First-principles data

crystal	space group	system	method	work function [eV]
(101) Sr₂NiSi₂ surface	C2/m	no spin	DFT (r2SCAN)	2.98